Zr3TiTa6Si8 (space group P1); r²SCAN; mean distance from Zr to its 12 nearest neighbours 3.011 Å
ZrTi3Ta6Si8 (space group P1); r²SCAN; mean distance from Zr to its 12 nearest neighbours 2.993 Å